alpha-quartz SiO2 in P3221, Mg on Si's site next to a vacancy of O, charge 0 / DFT (r2SCAN) / Bader charge of one O atom 4.7 Å from the defect center: -1.61 e / Bader charge of one Si atom 5.1 Å from the defect center: 3.21 e / mean Bader charge per atom for 2 Si atoms lying 5.2 Å from the defect center: 3.21 e